First-principles data

formula & space group & case & functional & N(E) within ~0.2 eV of E$_{F}$ [states/eV per atom] \\
\hline
HfSeTe & Pm, No. 6 & 2D sheet, 1 ML & LDA & 0.138 \\